[HSE06] o-HfO₂ in Pca2₁, #29, (Sr_Hf–Ti_Hf) defect complex (remark: the host may rearrange around Sr_Hf–Ti_Hf(+2); the host may rearrange around Sr_Hf(+2); the host may rearrange around Ti_Hf(+2)): binding energy (positive if they attract) (Fermi level at the host's own trapped hole's level) = 0.29 eV